DFT results

r2SCAN+rVV10 run on H–Si(100)(2×1) with one Si–H bond per dimer atom, gain peak (mostly the N-C stretch of CH3 bonded to N) in the infrared difference spectrum (after less before, reacting groups only, field normal to the surface, 20 cm-1 line width) of the step Si-H* + Hf(NEtMe)4 → Si-Hf(NEtMe)3* + HNEtMe, simulation cell of 1.2 nm² (remark: not checked against measurements; this method's intensities are noisy on Si and Ge, and weak ones by twofold or more; the product may have lower forms) finished: gain in integrated IR intensity per cell, taken as that of one line of matching height = 7.5 km/mol
r2SCAN+rVV10 run on SiO₂(101) (α-cristobalite, 4.9 single silanols/nm²), gain peak (mostly the antisymmetric C-H stretch of CH3 bonded to O) in the infrared difference spectrum (after less before, reacting groups only, field normal to the surface, 20 cm-1 line width) of the step O-H* + Hf(OMe)4 → O-Hf(OMe)3* + MeOH, simulation cell of 1.6 nm² (remark: not checked against measurements; the product may have lower forms) finished: gain in integrated IR intensity per cell, taken as that of one line of matching height = 36 km/mol